First-principles data

crystal  symmetry  theory  bulk modulus [GPa]
Ba3CaAu4  P4/mmm  DFT (r2SCAN)  40